formula & system & method & remark & result \\
\hline
H_i near the SiO$_2$/Si-strained Si$_{0.75}$Ge$_{0.25}$(001) interface & 8.3 Å deep in Si$_{0.75}$Ge$_{0.25}$ (interface 1), coordination 1 Ge + 1 Si in charge state +1, 1 Si in charge state -1 & HSE06 & one site in one model; this method missed its lab check & +1/-1 trap level above the Si$_{0.75}$Ge$_{0.25}$ valence band edge 0.46 eV; conduction band minimum of Si$_{0.75}$Ge$_{0.25}$ minus the (+1/-1) charge transition level 0.46 eV; E$_t$ − E$_v$ (+1/-1), a-SiO$_2$ 4.17 eV; energy from the +1/-1 transition level up to the amorphous SiO$_2$ CBM 3.30 eV \\
O vacancy with added 2 H near the interface of HfO2/SiO2 on Si0.75Ge0.25(001) strained to Si & in a-SiO$_2$, 0.1 Å from Si$_{0.75}$Ge$_{0.25}$/SiO$_2$ interface 1 at the top Si$_{0.75}$Ge$_{0.25}$(001) surface & HISS & one site in one model; one charge is only metastable; the passivant doesn't stay bonded at the defect; its depth differs with its charge; the same calculation in HSE06 missed its lab check & +2/0 trap level above the Si$_{0.75}$Ge$_{0.25}$ valence band edge -1.16 eV \\